First-principles data

formula & case & method & remark & shortest B-O distance from the solute [Å] & Bader charge of the B solute [e] & Voronoi volume of the B solute [Å³] \\
\hline
B at the coincidence interface of Cu(111) with O-terminated α-quartz SiO2(0001) & most stable site, one solute atom per 0.66 nm², matched at 4:1 surface cells, rotated by 0°, SiO2 strained by 2.8% and 2.8% & DFT-r2SCAN & an idealized interface, with no sites tried inside the SiO2 & 1.37 & 1.60 & 9.1 \\